DFT results

- wurtzite ZnO (space group No. 186), Al substituting for Zn next to Ag substituting for Zn, charge +1, C1 symmetry: DFT-r2SCAN average distance between the defect Al atom and 4 neighboring O atoms 1.784 Å, total magnetic moment (spin contribution) 1 Bohr magnetons
- P_Si + H near the Si$_4$O$_5$N$_2$/Si(001) interface, 7.7 Å into the Si from interface 1: HISS (remark: one site in one model; not checked against measurements) energy of the passivation reaction with respect to free H$_2$ molecules, for a Fermi level at the center of the Si bandgap (negative values exothermic) 1.23 eV
- α-cristobalite SiO$_2$(101) surface with 4.9 single silanol groups per nm², band of the Si-O stretch of OH bonded to Si (the higher in wavenumber of 2 such; one mode per cell) at the reacting site before the step Zn-O-H* + Hf(NMe2)4 → Zn-O-Hf(NMe2)3* + HNMe2 (earlier: ZnMe2 binds at O-H and loses Me as CH4, then H2O replaces the grafted group's Me with OH, releasing CH4), 1.6 nm² cell: DFT-PBEsol (remark: not checked against measurements; rough, from few k-points) in-plane IR intensity per cell (x + y) 130 km/mol
- Ge–Si bond oxidation in Ge(SiH$_3$)(OH)$_2$-SiH$_3$ (SiGe cluster model) by aqueous H$_2$O$_2$, 1 further explicit water, etchant at 1 mol/L, multistep oxidation: ωB97M-V/C-PCM//B3LYP-D4 (remark: this method missed its lab check; ωB97M-V's barriers for Ge and SiGe are far above those from measured etch rates) log10 of the Eyring rate constant per bond (s⁻¹) at 25 °C and 1 M etchant -3.0